Simulation summary

With DD-RSH-CAM, we obtain for Ba replacing In (Ba_In) in InAlP2 in P-4m2, tetragonal a Ba–P nearest-neighbour bond length for charge +1 of 2.90 Å, a barium displacement from the lattice site in the +1 charge state of 0.91 Å, a Ba–P nearest-neighbour bond length for charge 0 of 2.87 Å, a barium displacement from the lattice site in the 0 charge state of 0.70 Å, a Ba–P nearest-neighbour bond length for charge -1 of 2.89 Å and a barium displacement from the lattice site in the -1 charge state of 0.35 Å.